* Ta₃N₅(110) (Cmcm) with a HfO₂(010) (Pbca) overlayer: r2SCAN+rVV10 work of separation 1.90 J/m², d_min (film–substrate) 2.05 Å, interfacial dipole shift -0.145 eV
* LuN(100) (Fm3̄m) with a Cu(100) (Fm3̄m) overlayer: r2SCAN+rVV10 (remark: this method failed a lab check: work of separation) work of separation 1.76 J/m²
* SrS₂(001) (I4/mcm) with a PbSe(100) (Fm3̄m) overlayer: r2SCAN+rVV10 work of separation 0.375 J/m², d_min (film–substrate) 3.17 Å, interfacial dipole shift 0.129 eV
* Ru(101̄0) (P6₃/mmc) with a Ru₄Si₃(010) (Pnma) overlayer: r2SCAN+rVV10 work of separation 4.94 J/m², d_min (film–substrate) 2.31 Å, Φ(Ru₄Si₃) − Φ(Ru) -0.0132 eV
* I41/amd Sn(100) on Pnma HfSi(110), fit 3: r2SCAN+rVV10 work of separation 1.72 J/m², d_min (film–substrate) 2.72 Å, Φ(Sn) − Φ(HfSi) -0.0251 eV
* Cu(111) on V-ended V2AlC(0001) (211 MAX structure): r2SCAN+rVV10 work of separation 4.27 J/m², work of adhesion (capped at twice the metal surface energy) 3.71 J/m², equilibrium contact angle 0 degrees, interlayer distance at the interface 2.18 Å
* SrO(100) (Fm3̄m) with an YB₁₂(100) (Fm3̄m) overlayer: r2SCAN+rVV10 (remark: this method failed a lab check: work of separation) work of separation 1.84 J/m²
* CuGaS₂(110) (I4̄2d) with a SrNb₂O₆(010) (P2₁/c) overlayer: r2SCAN+rVV10 work of separation 0.533 J/m², d_min (film–substrate) 1.92 Å, interfacial dipole shift -0.988 eV
* Nb(110) on a matlockite-structured LaOBr(001) substrate: r2SCAN+rVV10 (remark: this method failed a lab check: a work of adhesion's change between two substrates) work of separation 0.570 J/m², work of adhesion (capped at twice the metal surface energy) 0.570 J/m², equilibrium contact angle 140 degrees
* CeO₂(111) (Fm3̄m) with an Au(111) (Fm3̄m) overlayer: r2SCAN+rVV10 (remark: this method failed a lab check: work of separation) work of separation 0.788 J/m²
* MoSi₂(101) (I4/mmm) with a MoP(101̄1) (P6̄m2) overlayer: r2SCAN+rVV10 work of separation 3.87 J/m², d_min (film–substrate) 2.45 Å, Φ(MoP) − Φ(MoSi₂) -0.648 eV
* P63mc CdS(10-10) on Pnma SnSe(100): r2SCAN+rVV10 work of separation 0.423 J/m², d_min (film–substrate) 2.76 Å, interfacial dipole shift 0.712 eV
* BaTiO₃(010) (Amm2) with a Hf₂Te(001) (C2/m) overlayer: r2SCAN+rVV10 (remark: this method failed a lab check: work of separation) work of separation 1.14 J/m²
* BaSiN₂(010) (Cmce) with an Al(110) (Fm3̄m) overlayer: r2SCAN+rVV10 (remark: this method failed a lab check: work of separation) work of separation 0.711 J/m²
* P41212 MgAs4(100) on Cc Cu2SiSe3(010): r2SCAN+rVV10 work of separation 0.634 J/m², d_min (film–substrate) 2.32 Å, interfacial dipole shift -0.435 eV
* ScCl₃(0001) (R3̄) with a PdCoO₂(0001) (R3̄m) overlayer, lattice match 2: r2SCAN+rVV10 (remark: this method failed a lab check: work of separation) work of separation 1.09 J/m²